Computed values

With r2SCAN+rVV10, we obtain for Pt3GeSi (space group Cmcm) (remark: doubtful: it includes the strain energy of another functional's geometry) a ΔH_f of -0.55 eV atom⁻¹.
Calculations on GeSi2C3 (space group Cm) with rSCAN (remark: doubtful: it includes the strain energy of another functional's geometry) yield a ΔH_f of 0.68 eV atom⁻¹.
Calculations on Ga2SeTe2 (space group R-3m) with rev-vdW-DF2 yield a ΔH_f of -0.22 eV atom⁻¹.
With PW91, we obtain for Ga3AlO6 (space group R3) (remark: doubtful: it includes the strain energy of another functional's geometry) a ΔH_f of -2.14 eV atom⁻¹.
Calculations on Hf3Si3N8 (space group P-6) with MACE-MPA-0 (machine-learned potential) yield a ΔH_f of -1.23 eV atom⁻¹.
With DFT-PBEsol, we obtain for InBSH4 (space group F-43m) a ΔH_f of 0.16 eV atom⁻¹.
Calculations on Sr2MgIrO6 (space group Fm-3m) with DFT (LDA) yield a ΔH_f of -2.58 eV atom⁻¹.
With DFT-PBEsol, we obtain for TiGeO4 (space group P63mc) (remark: doubtful) a ΔH_f of -2.37 eV atom⁻¹.
Calculations on the strontium calcium titanium oxide SrCaTi2O6 (space group I-42m) with MACE-MPA-0 (machine-learned potential) yield a ΔH_f of -3.28 eV atom⁻¹.
With DFT-r2SCAN, we obtain for Ta6AlSnC4 (space group P-6m2) a ΔH_f of -0.59 eV atom⁻¹.
With DFT-PBEsol, we obtain for intermetallic Hf3Ti3AuAl2 (space group Amm2) a ΔH_f of -0.27 eV atom⁻¹.
With LAK, we obtain for the lithium lead hydride LiPbH3 (space group Pm-3m) a ΔH_f of 0.12 eV atom⁻¹.